Compound & System & Functional & Remark & Nuclear quadrupole coupling constant C_Q of ⁶⁷Zn [MHz] \\
\hline
amorphous InGaZnO4 (cooled at 3 K/ps) & Zn atom (bonded to 6 O; to 5 O without the defect; 2.77 Å from the defect) at interstitial H (charge -1; as a hydroxyl; nearest metals Zn at 2.5 Å, Zn at 2.6 Å, Ga at 2.7 Å, Zn at 2.8 Å and Ga at 3.2 Å) & LAK on r²SCAN geometries & such values missed their lab check; a learned potential made the glass; metals trap two of the electrons, and in HSE06 such forms are almost never as stable as charge +1; includes a lasting rearrangement of the glass & 10.3 \\